{"compound": "MgCdPbHgSe4", "space_group": "I-4", "system": "at 1.5 GPa", "method": "HSE06", "theoretical bandgap [eV]": 1.67}